Simulation summary

Crystal  Space group  Theory  Absorption of a small sphere in water (400 to 700 nm) [μm²/μm³]  Absorption of a small sphere in water (700 to 1350 nm) [μm²/μm³]
La8PtZn2  #12  r2SCAN  17  3.6
Hf4NiP  P4/mcc  r2SCAN  15  5.3
Ca3Pd2Zn4  #12  r2SCAN  31  5.1
ScInSn  #63  r2SCAN  13  4.7
Ni4CuGe  #12  r2SCAN  20  4.7
Mo3PtB3  #63  r2SCAN  12  3.3
Cr2Ni9Sb  #123  r2SCAN  13  3.3
LaSnGe  #63  r2SCAN  18  4.2